DFT results

Calculations on CoPtO3 (space group Fdd2) with r2SCAN+U yield a largest local moment of 2.59 μ_B, a spontaneous magnetization of 0.59 T and a lowest energy among non-FM spin configurations, referenced to FM of 2 meV per magnetic atom. With r2SCAN+U, we obtain for SrFe2O4 (space group P2_1/m) a largest local moment of 4.00 μ_B, a spontaneous magnetization of 0.00 T and a lowest energy among non-FM spin configurations, referenced to FM of -1 meV per magnetic atom. Calculations on MgV2F6 (space group P2_1) with r2SCAN+U yield a largest local moment of 2.28 μ_B, a spontaneous magnetization of 0.00 T and a lowest energy among non-FM spin configurations, referenced to FM of -8.8 meV per magnetic atom. With r2SCAN+U+rVV10, we obtain for CsSrCrF5 (space group I4/mmm) a largest local moment of 2.81 μ_B, a spontaneous magnetization of 0.00 T and a lowest energy among non-FM spin configurations, referenced to FM of -100 meV per magnetic atom. With DFT (PBE), we obtain for Cr(OH)3 (space group P31m) a largest local moment of 2.43 μ_B, a spontaneous magnetization of 0.60 T and a lowest energy among non-FM spin configurations, referenced to FM of 0.0 meV per magnetic atom. With DFT (PBE), we obtain for Cs2TlCrF6 (space group Fm-3m) a largest local moment of 2.39 μ_B, a spontaneous magnetization of 0.00 T and a lowest energy among non-FM spin configurations, referenced to FM of 0.0 meV per magnetic atom. With r2SCAN+rVV10, we obtain for BaNiS2 (space group P4/nmm) a largest local moment of 1.01 μ_B, a spontaneous magnetization of 0.00 T and a lowest energy among non-FM spin configurations, referenced to FM of -52 meV per magnetic atom. Calculations on BeMn2Si2O7 (space group P-42_1m) with r2SCAN+U+rVV10 yield a largest local moment of 4.33 μ_B, a spontaneous magnetization of 0.00 T and a lowest energy among non-FM spin configurations, referenced to FM of -2 meV per magnetic atom.